Within PBEsol on r²SCAN+rVV10 geometries, a substrate-free ZrO2 film with a thickness of 8 cation layers, cut parallel to the (101) plane of the polar Pca21 crystal (polar axis: c, surface substitution: O by NH, 3 per face, cell area: 37 Å²) (remark: not checked against measurements; includes the effect of the field from its faces' net charge; it may have no barrier to the lower form; only metastable) is found to have an excess energy per surface area (mean of both faces, relative to the crystal and free NH3 and H2O at 0 K) of 2.928 J/m² and an energy relative to the bulk monoclinic (P21/c) phase and free NH3 and H2O at 0 K of 899.4 meV per cation. a freestanding Hf0.5Zr0.5O2 membrane with (111) faces and 5 cation layers, derived from the centrosymmetric Pbcn polymorph (indexing cell 4.9 × 5.7 × 5.2 Å, Hf–Zr alternating-plane order, in-plane strain relaxed, as-cut areas, bare faces) was studied in LDA on r²SCAN+rVV10 geometries (remark: not checked against measurements; the film left that phase as it relaxed, and what it became depends on the search), where its excess energy per surface area (mean of both faces, relative to the crystal) equals 0.592 J/m², its energy relative to the bulk monoclinic (P21/c) phase equals 373.1 meV per cation and its magnitude of the difference between its faces' vacuum levels equals 0.01 eV. Within LDA on r²SCAN+rVV10 geometries, a substrate-free film comprising 5 (111) cation planes of the cubic HfO2 crystal (P-43m) (each surface carrying 4 added H2O per 44 Å²) (remark: not checked against measurements; the film left that phase as it relaxed, and what it became depends on the search) is found to have an excess energy per surface area (mean of both faces, relative to the crystal and free H2O at 0 K) of -0.877 J/m² and an energy relative to the bulk monoclinic (P21/c) phase and free H2O at 0 K of -115.3 meV per cation. Within r²SCAN on r²SCAN+rVV10 geometries, a free-standing (0001) film of 6 cation layers cut from wurtzite (P63mc) ZnO (2×2 cell, with 3 × (F⁻ added on the positive face and H⁺ added on the negative face) per 36 Å² cell) (remark: not checked against measurements; unsure, as the film's gap is nearly or fully closed in r2SCAN+rVV10; includes the effect of the field from its faces' net charge) is found to have an excess energy per surface area (mean of both faces, relative to the crystal and free HF at 0 K) of 0.582 J/m² and an energy relative to the bulk wurtzite (P63mc) phase and free HF at 0 K of 109.4 meV per cation. Within LDA on r²SCAN+rVV10 geometries, a free-standing (0001) film of 4 cation layers cut from hexagonal (P-3m1) La2O3 (indexed on a 3.9 × 3.9 × 6.1 Å cell, 2×2 cell, with 3 × (O replaced by 2 F) on each face per 53 Å² cell) (remark: not checked against measurements; the film left that phase as it relaxed, and what it became depends on the search; the phase may yet survive in DFT) is found to have an excess energy per surface area (mean of both faces, relative to the crystal and free HF and H2O at 0 K) of -1.758 J/m², an energy relative to the bulk hexagonal (P-3m1) phase and free HF and H2O at 0 K of -732.8 meV per cation, an energy change from the bare film (per O replaced by 2 F, taking up HF and giving off H2O, negative if favorable) of -3.029 eV and a magnitude of the difference between its faces' vacuum levels of 0.00 eV.